First-principles data

- gaseous LaCl2(OMe), name: dichloro(methoxo)lanthanum: binary-encounter-Bethe (BEB) theory on G0W0 levels//ωB97X-D3(BJ) (remark: not checked against measurements) total electron-impact ionization cross section at 12 eV 0.753 Å², total electron-impact ionization cross section at 15 eV 3.38 Å², total electron-impact ionization cross section at 20 eV 7.41 Å², total electron-impact ionization cross section at 30 eV 12.6 Å², total electron-impact ionization cross section at 50 eV 16.9 Å², total electron-impact ionization cross section at 70 eV 17.6 Å²
- non-crystalline In–Ga–Zn oxide with [In]:[Ga]:[Zn] = 2:1:3, O atom (bonded to 1 In and 3 Zn; 2.74 Å from the defect) at an O vacancy holding two H (charge 0; as two H on metals; the missing O was bonded to 3 In and 1 Zn; nearest metals In at 2.0 Å, In at 2.1 Å, Zn at 2.5 Å, In at 2.6 Å and Zn at 3.2 Å): HSE06 on r2SCAN geometries (remark: such values missed their lab check; a learned potential made the glass) quadrupole coupling C_Q of ¹⁷O -1.11 MHz
- Ti3SiC2 [P63/mmc], Cr on Si's site: DFT-r2SCAN Bader charge of Cr -0.14 e, magnetic moment of Cr 3.11 μB, relaxation volume 5.2 Å³, shortest Cr-Ti distance 2.76 Å, shortest Cr-Si distance 2.82 Å
- bare β-Si3N4(0001), C atom (bonded to 2 H, N and C; C-N 1.52 Å, C-C 1.52 Å; one of 3 alike) of intact adsorbed SiH2(NEt2)2, coverage 0.67 per nm²: PBEsol ΔSCF on r2SCAN+rVV10 geometries (remark: its lab check passed, but had no case like this; the surface is metastable, as it has a lower form; partly dissociated, with a bond stretched by over 18%; at best metastable, as a reacted form is lower) core-level C 1s binding energy (from the vacuum level of the adsorbate-free surface, calibrated to one measured line) 291.48 eV
- reaction AlH3(N(CH3)3)* → AlH2(N(CH3)3)* + H* on Al/Rh-terminated RhAl(110) precovered with 3.0 PF3 per nm², surface cell area 1.01 nm²: rev-vdW-DF2 (remark: this method missed its lab check on clean surfaces' barriers) activation barrier from the adsorbed reactant 0.05 eV, energy of the transition state relative to the gas-phase reactant -2.98 eV, energy of the transition state less that on the clean surface, both relative to the gas 0.13 eV
- monoclinic HfO2 [No. 14], complex of substitutional Lu on the Hf site and substitutional C on the O site, lowest-energy configuration for each charge state: DFT-HSE06 (remark: the supercell may bias an open shell's anisotropy; not checked against measurements) slope of the formation energy with tensile biaxial strain in the (001) plane (charge 0) -217 meV/%, slope of the formation energy with tensile strain under uniaxial stress along [100] (charge 0) -98 meV/%
- ruthenium at the coincidence-lattice interface of molybdenum (110) with the nitrogen-terminated (111) face of TiN, 0.98 nm² of interface per solute atom, surface cell ratio 14:13, relative rotation 0.8°, residual TiN strain 0.2% / -2.7%: DFT-r2SCAN (remark: not checked against measurements; an idealized interface, with no sites tried inside the TiN; the fracture surfaces are metastable) free-surface segregation energy from a substitutional site in bulk Mo (negative if bound) (solute on the TiN fracture surface) -0.05 eV
- dissociation of adsorbed N2H4 into 2 adsorbed NH2 on Ru(10-15) at a Cp precoverage of 1.8 nm⁻², surface cell area 1.69 nm²: rev-vdW-DF2 (remark: this method missed its lab check on clean surfaces' barriers; any barrier to entering the layer is left out) energy of the transition state relative to the gas-phase reactant -1.51 eV
- baddeleyite (ZrO2), substitutional Te on the O site, charge -1, spin 1/2, on the O site with 3 Zr at a mean 2.09 Å, about C1 symmetry, nucleus: Zr with 6 O at 2.11 to 2.26 Å and 1 Te at 2.60 Å, with the most spin: r2SCAN on HSE06 geometries (remark: hardly checked against measurements for such a metal; the orbital term is left out, and may be large; the isotropic part lacks core polarization; in a test radical the isotropic part was over 25% off the all-electron value) axial ⁹¹Zr hyperfine coupling b (A∥ = a + 2b) 8.91 MHz
- Ruddlesden–Popper (RP) compound Ca4Hf3O10, epitaxial (001) film at 0% misfit strain, P21/c symmetry, axes referred to the undistorted Ruddlesden-Popper cell, a ≤ b: r2SCAN+rVV10 (remark: this method missed its lab check; the Ruddlesden-Popper cell can't hold tilts that may lower it; r2SCAN+rVV10 missed a lab check of how strain shifts anatase's soft mode) soft-mode frequency along a 179 cm-1, soft-mode frequency along b 179 cm-1, soft-mode frequency along c 129 cm-1, soft-mode share of the ionic permittivity along a 0.14, soft-mode share of the ionic permittivity along b 0.14, soft-mode share of the ionic permittivity along c 0.12
- amorphous InGaZnO4 slab bearing 6.9 OH per square nanometer of surface, band of the Al-O stretch of OH bonded to Al and In (mixed with the symmetric Al-C stretch of CH3 bonded to Al; 2 modes per cell) at the reacting site after the step O-H* + AlMe3 → O-AlMe2* + CH4, cell area 1.2 nm²: r2SCAN+rVV10 (remark: such values missed their lab check in r2SCAN+rVV10; one small patch, and a learned potential made the glass; the product may have lower forms) harmonic wavenumber of the band's lowest mode 517 cm-1, harmonic wavenumber of the band's highest mode 550 cm-1, harmonic wavenumber (as seen by a field normal to the surface) 546 cm-1, harmonic wavenumber (as seen by a field parallel to the surface) 523 cm-1
- amorphous In-Ga oxide (In:Ga = 1:5), O atom (bonded to 1 In and 2 Ga; 3.38 Å from the defect) at an O vacancy holding two H (charge +2; as one H on metal and a hydroxyl; the missing O was bonded to 1 In and 2 Ga; nearest metals Ga at 1.8 Å, Ga at 1.9 Å, In at 2.3 Å, Ga at 3.1 Å and Ga at 3.3 Å): HSE06 on r2SCAN geometries (remark: such values missed their lab check; a learned potential made the glass) quadrupole coupling C_Q of ¹⁷O 6.10 MHz
- aqueous-phase reaction of H2O2 with the aluminum silicate model cluster Al(OH)2(H2O)–OSi(OH)3 that breaks the Al–O bond but preserves the O–O bond, 3 additional explicit waters, etchant concentration 1 mol/L, via initial coordination of the entering group to the metal: ωB97M-V/SMD//B3LYP-D4 (remark: this method missed its lab check; the change with temperature is unreliable; the metal has fewer neighbors than in many solids, so may react far more easily than its film; the metal may hold too few waters; ωB97M-V's barriers on metals are below measured ones; forms with a further bridge, which can be much lower, were left out) Gibbs energy barrier at 80 °C (largest rise from the reactants or any minimum reached first) 52.0 kJ/mol, log10 of the Eyring rate per bond in s⁻¹ (80 °C, 1 mol/L of etchant) 5.2
- WO3 [P21/c], N on O's site, on the 4e site with 2 W neighbours at a mean 1.97 Å: DFT-HSE06 (remark: not checked against measurements) lowest stable charge -1 e
- gas-phase oxidative addition of SiH2Cl2 at Rh(hfac)(CO) to form Rh(SiH2Cl)(hfac)Cl(CO), hfac: hexafluoroacetylacetonate: ωB97M-V//ωB97X-D3(BJ) (remark: this method missed its lab check on transition metals' reaction enthalpies) reaction enthalpy at 298 K -104.7 kJ/mol, Gibbs energy of reaction at 100 °C and 1 bar -36.1 kJ/mol, Gibbs energy of reaction at 200 °C and 1 bar -16.8 kJ/mol, Gibbs energy of reaction at 300 °C and 1 bar 2.3 kJ/mol, Gibbs energy of reaction at 400 °C and 1 bar 21.4 kJ/mol
- gas-phase ion-pair formation e⁻ + TiCl(NMe2)2 → TiCl(NMe2)⁻ + NMe2⁺ (rearranged) + e⁻: ωB97M-V//ωB97X-D3(BJ) (remark: not checked against measurements; far from the other functionals; a ground state's spin is unsure) thermochemical threshold energy at 0 K 8.43 eV